Co3Ni in P-6m2, No. 187, Fe on the Co site (Fe_{Co}) (next to 9 Co and 3 Ni), Fe doping level: 16.7% by WC => density of states N(E) averaged over approximately EF ± 0.4 eV 1.054 states/eV per atom, spin polarisation near the Fermi level -44.04 %, total magnetic moment per cell 11.58 Bohr magnetons, maximum spin magnetic moment on a single atom 2.217 Bohr magnetons
cubic BaSi2, (001) slab, t_film = 11.7 Å by TASK => E_vac − EF 2.6 eV
Gd3InO6 in R-3, No. 148, Tl on the In site (Tl_{In}) (site 2 of 2), 1 of 4 replaced by MACE-MPA-0 (machine-learned potential) => substitutional energy 2.2 eV
IrCuAl2 in Cmme, No. 67, Si on the Al site (Si_{Al}) (12-fold site), 1 of 24 replaced by HSE => substitutional energy 1.1 eV
Ag5Cu2 in R-3m, No. 166, Pd on the Ag site (Pd_{Ag}) (site 1 of 3), 1 of 20 replaced by r²SCAN+D3(BJ) => density of states N(E) averaged over approximately EF ± 0.4 eV 0.254 states/eV per atom
LaCoSb2 in P4/nmm, (100) surface, 6.5 Å film by WC => maximum spin magnetic moment on a single atom 1.327 Bohr magnetons
Y2TiNbSi2 in P-4m2, No. 115 by r²SCAN (remark: doubtful) => spin polarisation near the Fermi level 19.21 %
CaRu2Ga3 in Cmcm, No. 63, (110) slab, t_film = 12.1 Å by HSE => E_vac − EF 3.8 eV
Y5AuTe4, (001)-cut slab, thickness ≈ 9 Å, indices referred to the ordered cell, Gd substituted for the outermost Y by GGA-PBEsol => average nearest-neighbor distance 2.929 angstrom, out-of-plane distance between the outermost atoms 6.479 angstrom, first-neighbor distance from a substitutional site to the film's host atoms 2.750 angstrom
Sr4Po3S in Pm-3m, No. 221 by r²SCAN => theoretical density 5.604 g/cc, average nearest-neighbor distance 3.344 angstrom, a 6.688 angstrom, average distance from Po to its 6 nearest neighbors 3.344 angstrom, average distance from S to its 6 nearest neighbors 3.344 angstrom
Cs2KIrH6 in Fm-3m, No. 225 by GGA-PBEsol => E_f -0.4 eV per atom
Pd10Sn2TeSe3 in Amm2, No. 38 by rev-vdW-DF2 => density of states N(E) averaged over approximately EF ± 0.4 eV 0.445 states/eV per atom, ΔE_mix vs. I4/mmm Pd5SnTe2 and I4/mmm Pd5SnSe2 -0.677 meV per atom
Ca2PtO4 in Pbam, No. 55, neutral antisite Pt on the Ca sublattice (Pt_{Ca}), 28 atoms per supercell, pure elements as reference by r²SCAN => formation energy 6.7 eV
Ga4Al2PAs5 in Pm, No. 6, neutral Al vacancy (V_{Al}) (site 1 of 2), 24 atoms per supercell, pure elements as reference by PET-OMat-S+D3(BJ) (machine-learned potential) => formation energy 3.5 eV
GdTaO4 in P2/c, Cr substituting for Ta, 1 in 4 by DD-r²SCANH => calculated energy gap between occupied and unoccupied states 2.887 eV, total magnetic moment per cell 29 Bohr magnetons, maximum spin magnetic moment on a single atom 6.961 Bohr magnetons
BaCaAu2 in Fm-3m, No. 225, (110) slab, t_film = 8.0 Å by HSE (remark: doubtful) => density of states N(E) averaged over approximately EF ± 0.2 eV 0.568 states/eV per atom